First-principles data

Crystal	Symmetry	Case	Functional	Remark	Result
amorphous mixed oxide of indium, gallium and zinc in the atomic proportions 3:2:1	-	In atom (bonded to 5 O; to 6 O without the defect; 2.43 Å from the defect) at an O vacancy holding one H (charge -1; as H on metal; the missing O was bonded to 2 In, 1 Ga and 1 Zn; nearest metals Ga at 1.9 Å, Zn at 2.1 Å, In at 2.2 Å, In at 2.4 Å and In at 3.6 Å)	HSE06 on r2SCAN geometries	such values missed their lab check, which had only other elements; a learned potential made the glass; it may ionize in a larger cell; metals trap two of the electrons, and in HSE06 such forms are almost never as stable as charge +1; the sign means little, as η is near 1	quadrupole coupling C_Q of ¹¹⁵In 207 MHz
Si(100)-(2×1):I with one I per dimer atom	-	etch step (*Si)2(*SiI)SiI + HF(g) → (*Si)2SiIF + *SiHI (HF breaking the Si-Si dimer bond), 1.18 nm² slab model	HSE06-D3(BJ)//r2SCAN+rVV10	r2SCAN+rVV10 missed its lab check on barriers; a higher saddle may lie on the way; a lower path may exist; includes the strain of a crowded layer	activation barrier (from the adsorbed state) 2.53 eV; transition-state energy (relative to the separated reactants) 2.32 eV; reverse barrier 1.99 eV
In2O3 (amorphous)	-	O atom (neighbours In at 2.15 Å (which has 5 O), In at 2.22 Å (6 O), In at 2.23 Å (5 O), In at 2.33 Å (6 O)), quenched structure 5, no defects, broadening of 1 eV, energy axis shifted so the ZnO peak matches experiment	r2SCAN with a full core hole	such values missed their lab check; a learned potential made the glass	onset of the O K-edge absorption (where the cross-section reaches 0.25 Mb) 531.59 eV; centroid of the O K-edge absorption (over 528 to 548 eV) 537.78 eV; peak energy of the O K-edge absorption (1st of 4 peaks) 533.4 eV; peak energy of the O K-edge absorption (2nd of 4 peaks) 535.8 eV; peak energy of the O K-edge absorption (3rd of 4 peaks) 537.7 eV; peak energy of the O K-edge absorption (4th of 4 peaks) 540.9 eV
disilicon dinitride oxide (Si2N2O)	Cmc21, No. 36	defect pair of aluminum replacing silicon and phosphorus replacing silicon (Al(Si)–P(Si)), most stable geometry for each charge state	HSE06 hybrid DFT	not checked against measurements	relaxation volume (charge +1, Fermi level at the valence band top) -0.5 Å³; relaxation volume (charge +1, Fermi level at the conduction band bottom) 8.7 Å³
forward step Ti(N(CH3)2)2(NH3)Cl2* → Ti(N(CH3)2)2(NH3)Cl* + Cl* over N/Ti-terminated TiN(100)	-	-	rev-vdW-DF2	-	Ti-Cl distance in the transition state (breaking bond) 3.87 Å; magnitude of the transition state's imaginary frequency (rigid slab) 68 cm-1; net Bader charge on the adsorbate in the transition state -0.86 e; zero-point correction to the forward barrier -0.01 eV
elementary step HI* + F* ⟶ HF* + I* on F-precovered Rh(111) at 11.9 F per nm²	-	lateral cell area: 1.01 nm²	r2SCAN+rVV10//rev-vdW-DF2	the same calculation in rev-vdW-DF2 missed its lab check on clean surfaces' barriers; an adsorbed state may be short-lived; the path may rise further; only an estimate, as no saddle converged; the slab's lower magnetic state isn't used; the top lies below the separated reactants or products	activation barrier from the separately adsorbed reactants -0.25 eV; reverse activation barrier from the separately adsorbed products 2.31 eV
Al on Ga's site near the interface of Al2O3 on GaN(0001)	-	3.5 Å into the GaN from interface 1, the Ga face, (0001), of GaN against Al2O3, at a site bonded to 4 N, Fermi level at the VBM of GaN, against fcc Al and α-Ga	r2SCAN meta-GGA	one site in one model; not checked against measurements	formation energy (charge 0) -1.89 eV
niobium diboride (NbB2)	P6/mmm, No. 191	vacancy-mediated migration of bismuth, on the Nb sublattice, in a pair with one Nb vacancy	r2SCAN meta-GGA	not checked against measurements; the ideal crystal is unstable in this method; activation energies built on it missed their lab check	migration barrier (within the (001) plane) 5.75 eV; upper bound on the migration barrier (in all three dimensions) 7.68 eV; top of the highest hop in which the guest moves (above the lowest guest-vacancy pair) 2.00 eV
antipolar orthorhombic (Pbca) HfO2 with La on 12.5% of the cation sites and compensating vacancies on 3.12% of the O sites, with the dopants clustered on neighbouring sites	-	σ = 0, Hf28La4O62 supercell	DFT-LDA	not checked against measurements	theoretical band gap (counting any defect levels) 3.76 eV
the gas-phase protolysis WOF4 + HN(CH3)2 → WO(N(CH3)2)F3 + HF	-	-	transition-state theory with Eckart tunneling on r2SCAN-D4//ωB97X-D3(BJ)	the same calculation in ωB97M-V missed its lab check on rates	log10 of the rate constant in cm³ molecule⁻¹ s⁻¹ (100 °C, high-pressure limit) -17.6; log10 of the rate constant in cm³ molecule⁻¹ s⁻¹ (200 °C, high-pressure limit) -16.8; log10 of the rate constant in cm³ molecule⁻¹ s⁻¹ (300 °C, high-pressure limit) -16.3; log10 of the rate constant in cm³ molecule⁻¹ s⁻¹ (400 °C, high-pressure limit) -15.8
SiO2 layer on the (110) surface of silicon	-	O atom (bonded to 2 Si at 1.61 to 1.63 Å with an angle of 160°; 3.5 Å from the defect's centre; 2.8 Å into the amorphous SiO2 from the interface) at a Si dangling bond (backed by two O and one Si) with added SH (charge 0; 2.1 Å into the amorphous SiO2 from the interface) in a stack	HSE06 ΔSCF	atoms' shifts narrowly missed their lab check; one small model of the interface	core-level O 1s binding-energy shift (relative to the same atom without the defect) 0.19 eV
F_O in amorphous In-Ga oxide (In:Ga = 1:5)	-	-	HISS	a learned potential made the glass; not checked against measurements	standard deviation over sites of the Fermi level, counted upwards from the conduction band minimum, at which the ion takes two electrons and parts into a neutral O vacancy and a distant ion (charge +1) 0.24 eV